At the GFN1-xTB (tight binding) level, W4S7Se (space group P3m1) (+2.4% (0001) biaxial strain) shows a strain energy per atom of 13.87 meV atom⁻¹ and an average in-plane stress (σxx + σyy)/2 (tensile > 0) of 5.160 GPa.

According to GGA-PBEsol, LaBiAl2O6 (lanthanum bismuth aluminum oxide) (space group R32) has a hole eff. mass (directional harmonic avg.) of 1.596 m_0.

According to PET-OMat-S (machine-learned potential), PdCoTe2Se2 (space group P2/m) has a lowest optical phonon frequency at Γ (imaginary shown as negative) of 89.24 1/cm.

According to GGA-PBE, a two-dimensional crystal of SiGeS2Se2 has an electron affinity χ of 5.85 eV.

At the r2SCAN meta-GGA level, PNbS4 (space group I-4) (-1% (001) biaxial strain) (remark: doubtful: so small a gap may close between the k-points) shows a calculated band gap of 0.06 eV.

According to GGA-PBE, EuBi2O4Cl (space group P4/mmm) has an electronic density of states near the Fermi level (within about 0.2 eV) of 0.526 states/eV per atom, a spin polarization near the Fermi level of 100 % and a largest on-site spin moment of 6.006 Bohr magnetons.

At the GGA-PBE level, magnesium silicon arsenide (space group Pna21) shows a ΔEf of -0.31 eV atom⁻¹.

According to GFN1-xTB (tight binding), Ag3Cl2Br (space group I4/mmm) has a Debye temperature from elastic constants of 127.3 K.

According to PBE+U, Mn2Bi3Sb3O14 (space group R-3m) has an a of 7.554 angstrom and a unit-cell parameter c of 17.98 angstrom.

According to r2SCAN meta-GGA, BaSrHf2O6 (barium strontium hafnium oxide) (space group P4/mmm) (P = 3 GPa) has an electron effective mass of 0.48 m_0.

According to GGA-PBEsol, Na2CdSe2 (space group Ibam) has a lowest optical phonon frequency at Γ (imaginary shown as negative) of 44.17 1/cm.

According to MACE-MPA-0 (machine-learned potential), Mn3Fe2O5 (manganese iron oxide) (space group R-3m) has a G_VRH of 42.90 GPa, a Hill-averaged Young's modulus of 119.1 GPa, an elastic stiffness coefficient c11 of 268.9 GPa, an elastic stiffness coefficient c12 of 154.2 GPa, an elastic stiffness coefficient c13 of 124.3 GPa and an elastic stiffness coefficient c33 of 261.8 GPa.